First-principles data

1. ZnCd$_{4}$S$_{4}$Te (I$\bar{4}$m2): PET-OMat-S (machine-learned potential) volume per atom 26.7 Å3/atom
2. BaSeS (Cc): DFT (LDA) volume per atom 29.3 Å3/atom
3. Al$_{2}$Pt$_{3}$Ca (P6/mmm): vdW-DF2 volume per atom 19.3 Å3/atom
4. Al$_{2}$Rh$_{3}$W (P4/mmm): PET-OMat-S (machine-learned potential) volume per atom 13.9 Å3/atom